With SCAN+rVV10, we obtain for Al₂STeSe in Cc a heat of formation of -0.89 eV per atom.
With r²SCAN, we obtain for Cu₅AuGa₂ in I4/mmm a heat of formation of -0.07 eV per atom.
Calculations on ScPt₂Al in P6₃/mmc with HSE (remark: doubtful: it includes the strain energy of another functional's geometry) yield a heat of formation of -1.34 eV per atom.
With PET-MAD-S 1.6 (machine-learned potential), we obtain for Cd₃WN₄ in I4̄2m a heat of formation of -0.12 eV per atom.
Calculations on Cs₄Na₄Po₃Te in I4mm with SCAN+rVV10 (remark: doubtful: it includes the strain energy of another functional's geometry) yield a heat of formation of -1.03 eV per atom.
With HSE, we obtain for NbSi in Pm-3m (remark: doubtful: it includes the strain energy of another functional's geometry) a heat of formation of -0.18 eV per atom.
Calculations on WSi₅C₆ in P3m1 with r2SCAN+D3(BJ)-ATM yield a heat of formation of -0.15 eV per atom.
With DFT-LDA, we obtain for MgPdTe in F-43m a heat of formation of -0.72 eV per atom.